Fe2 H6 Ir1 [P21/c] by r²SCAN => formation energy 0.14 eV per atom
Al2 Mn1 Ru1 [Fm-3m] by r²SCAN => formation energy -0.54 eV per atom
Li1 Sb2 Th1 [Pbcm] by optB86b-vdW => formation energy -0.75 eV per atom
B8AsP [R3m] by r2SCAN+rVV10 => formation energy -0.24 eV per atom
Ba4Bi3SiO12 [R-3] by r²SCAN => formation energy -2.18 eV per atom
PtSbSe [P213] by r2SCAN+rVV10 => formation energy -0.47 eV per atom
Al4 Pt1 [C2/m] by r²SCAN => formation energy -0.57 eV per atom
Ti3Po2O10 [C2/c] by r²SCAN => formation energy -2.42 eV per atom
Ga1 La2 Li2 Pr4 [I4/mmm] by r²SCAN => formation energy -0.09 eV per atom
Nb3 Ni1 O13 Pb3 Sb1 [Cc] by r²SCAN => formation energy -2.14 eV per atom
Mg2MnNb2O8 [C2/c] by r2SCAN+U => formation energy -2.93 eV per atom
Cu1 Ga1 Hg1 Te4 Zn1 [I-4] by r²SCAN => formation energy -0.35 eV per atom
Ca3 In1 O4 [Fm-3m] by r²SCAN => formation energy -2.71 eV per atom
La1 O3 Sr2 [C2/m] by r2SCAN+rVV10 => formation energy -3.05 eV per atom
Au2 Ra1 S4 Si1 [I222] by r²SCAN => formation energy -0.99 eV per atom
P4 Si1 [R-3m] by r²SCAN => formation energy 0.15 eV per atom
Br2 In1 Na1 [I41/amd] by HSE06+D3 => formation energy -1.16 eV per atom
Au1 O6 Pt2 [Pnnm] by r²SCAN => formation energy -0.34 eV per atom
F21 H24 N6 Rh1 Zn6 [R-3] by r2SCAN+rVV10 => formation energy -1.54 eV per atom
Ge4 Hf1 S6 [R3c] by r2SCAN+rVV10 => formation energy -0.49 eV per atom
F6 Fe1 Ni2 [Pbcn] by r2SCAN+U => formation energy -2.37 eV per atom
N4 P2 Zn1 [I-4] by r²SCAN => formation energy -0.56 eV per atom
Bi3 Na1 S4 [C2/m] by optB86b-vdW => formation energy -0.47 eV per atom
PZT 25/75 [I4mm] by HSE06 => formation energy -2.41 eV per atom